DFT results

## ordered Mg0.75Cd0.25Se [Amm2, orthorhombic]
r2SCAN+rVV10 results
magnetic moment per atom: 0.0 Bohr magnetons per atom

## K2AgTaSe4 [Fddd]
r2SCAN results
average volume per atom: 31 Å3/atom

## Al2Ca2O5 [Ima2, orthorhombic]
r2SCAN results
average volume per atom: 11 Å3/atom

## RuMnH3 [R-3c, rhombohedral]
r2SCAN results
ΔHf: 0.0 eV per atom

## Cu2ThLiP2 [P-3m1, trigonal]
r2SCAN results
ΔHf: -0.8 eV per atom

## LuLaRb2O4 [P-3m1, trigonal]
HSE06 results
calculated bandgap: 5.0 eV

## Bi2LuLi3 [I-42d, tetragonal]
r2SCAN results
average volume per atom: 27 Å3/atom

## La2NiO4 [I4/mmm], transition: Néel
r2SCAN fit to orders, Monte Carlo results
Néel temperature from energy mapping: 264 K
experimental value: La2NiO4 (orthorhombic Bmab, Cmce): Néel temperature = 327 K (oxygen excess near zero, sample dependent)

## Au3TlSe2 [P21/m, monoclinic]
r2SCAN+rVV10 results
magnetic moment per atom: 0.0 Bohr magnetons per atom

## Ni2FeMnSb2 [P-4m2, tetragonal]
r2SCAN+rVV10 results
average volume per atom: 17 Å3/atom

## MnAg2F4 [I4/mmm, tetragonal]
r2SCAN+U results
average volume per atom: 15 Å3/atom

## Ir2SrAs2 [I4/mmm, tetragonal]
r2SCAN results
shear modulus of elasticity: 30 GPa
E: 82 GPa

## Tl2MnFeS4 [C2]
r2SCAN results
ΔHf: -0.6 eV per atom

## Ba3Sn2O9H4 [C2/m, monoclinic]
r2SCAN+rVV10 results
ΔHf: -2.1 eV per atom

## PtNi2Mn3As3 [I-4m2, tetragonal]
r2SCAN results
density: 8.24 g/cc
energy above the convex hull of competing phases: 51 meV atom⁻¹
cohesive energy Ec: 4.14 eV per atom
N(EF): 0.30 per eV per atom

## VCs2As2 [Ibam, orthorhombic]
r2SCAN+rVV10 results
density: 4.40 g/cc
cohesive energy Ec: 3.20 eV per atom

## Rb2TlBiS3 [P-1]
r2SCAN+rVV10 results
magnetic moment per atom: 0.0 Bohr magnetons per atom

## CrAsO4 [I41md]
r2SCANh results
r2SCANh band gap: 1.64 eV

## VFeCsO4 [C2, monoclinic]
r2SCAN+U results
calculated Eg (direct): 1.87 eV

## CrK3S4 [Fmm2, orthorhombic]
PBE results
average volume per atom: 29 Å3/atom

## HAsO3 [P-1]
r2SCAN+rVV10 results
calculated Eg (direct): 3.69 eV

## ScAsTe [P4/nmm, tetragonal]
PBE results
average volume per atom: 22 Å3/atom

## FeGd6Te2 [P-62m, hexagonal]
r2SCAN results
magnetic moment per atom: 5.1 Bohr magnetons per atom

## CoNiSe2 [P-3m1, trigonal]
r2SCAN results
maximum on-site magnetic moment: 2.23 Bohr magnetons
spontaneous magnetization: 0.18 T